| crystal | symmetry | system | theory | result |
|---|---|---|---|---|
| (101)-oriented C16 Zr$_2$Rh surface | - | 6.3 Å film | MACE-MPA-0 (machine-learned potential) | surface energy 1.66 J/m2 |
| Ti3Mo3Co7 | R3m | - | MACE-MPA-0 (machine-learned potential) | formation energy -0.16 eV/atom |